hexagonal Se₂TaTe₂W (P-6m2), Al_W center, substitution level 1/4; SevenNet-l3i5 (machine-learned potential) (remark: doubtful: it includes the strain energy of another functional's geometry); substitution energy: 0.7 eV
cubic ordered CdTe₀.₇₅Se₀.₂₅ (P-43m), P_Se center, substitution level 1/4; DFT (PBEsol); substitution energy: 1.7 eV
potassium hexafluorobismuthate(V) (Ia-3, No. 206), rubidium-for-potassium substitution, on 1 of 4 sublattice sites; DFT (PBE); substitution energy: 0.0 eV
SnSi3 (P-4m2), Bi substituting for Sn, 1 in 8; revPBE; substitution energy: 1.1 eV
hexagonal Nb₃Si₆Ti₇ (P-62m), Hf_Ti center (15-fold site), substitution level 1/14; DFT (PBEsol); substitution energy: -0.2 eV
AlBMo MAB phase (Cmcm), Ga_Al center, substitution level 1/10; MACE-MPA-0 (machine-learned potential); substitution energy: 0.6 eV
TiNb3Al2C2 (P3m1), N substituting for C (next to 3 Nb and 3 Ti), 1 in 8; DFT (PBE); substitution energy: -1.3 eV
Mg3S2Te (P3m1), Zn substituting for Mg (next to 1 S and 3 Te), 1 in 12; DFT (PBE); substitution energy: 0.8 eV
monoclinic caustic soda, Sr_Na center, substitution level 1/16; r2SCAN meta-GGA; substitution energy: -0.7 eV
cubic CoSiV (F-43m), Sn_Si center, substitution level 1/8; r2SCAN meta-GGA (remark: doubtful: it includes the strain energy of another functional's geometry); substitution energy: 1.8 eV
Si5GeN8 (Pm), In substituting for Si (site 1 of 5), 1 in 10; revPBE+D3(BJ) (remark: doubtful: it includes the strain energy of another functional's geometry); substitution energy: 6.3 eV
cubic GeHfO₄ (F-43m), In_Hf center, substitution level 1/4; DFT (PBEsol) (remark: doubtful); substitution energy: 8.3 eV
rhombohedral CaPbS₂ (R-3m), Cu_Ca center, substitution level 1/7; DFT (PBEsol); substitution energy: 5.1 eV
rhombohedral C₂TaTi (R-3m), P_C center, substitution level 1/14; DFT (PBEsol); substitution energy: 1.4 eV
CdZn5STe5 (P3m1), Cu substituting for Cd, 1 in 4; DFT (PBEsol); substitution energy: 0.6 eV
tetragonal PbSnTe₂ (P4/mmm), Sb_Te center (next to 2 Pb and 4 Sn), substitution level 1/16; DFT (PBEsol); substitution energy: 1.0 eV
rhombohedral Al₂Se₃ (dialuminum triselenide) (R3), Sb_Se center (site 2 of 4), substitution level 1/24; RPBE (remark: doubtful: it includes the strain energy of another functional's geometry); substitution energy: 1.5 eV
Nb2AlC MAX phase (P63/mmc), In substituting for Al, 1 in 8; DFT (PBE) (remark: doubtful: it includes the strain energy of another functional's geometry); substitution energy: 0.6 eV
rhombohedral AsGaInSb (R3m), Mg_In center, substitution level 1/7; PET-MAD-S 1.6 (machine-learned potential); substitution energy: -0.1 eV
monoclinic S₂SeZn₃ (P2₁), As_S center (site 1 of 2), substitution level 1/8; DFT (PBEsol); substitution energy: 2.3 eV
trigonal GaIn₃SSe₃ (P3m1), Si_Ga center, substitution level 1/4; PBE+D3(BJ) (remark: doubtful); substitution energy: 1.5 eV
cubic Nb₃W (Fm-3m), Ta_W center, substitution level 1/8; SevenNet-l3i5 (machine-learned potential); substitution energy: 0.5 eV
Ni (nickel), Cu_Ni center, substitution level 1/27; MACE-MPA-0 (machine-learned potential); substitution energy: 0.2 eV
orthorhombic InBr (indium monobromide) (Cmcm), Pb_In center, substitution level 1/12; DFT-LDA (remark: doubtful: it includes the strain energy of another functional's geometry); substitution energy: 0.6 eV